crystal; symmetry; system; functional; mean electron mass [m_e]
trilithium bismuthide; P6₃/mmc, no. 194; -2.4% uniaxial strain along [0001], other dimensions held; GLLB-SC; 0.29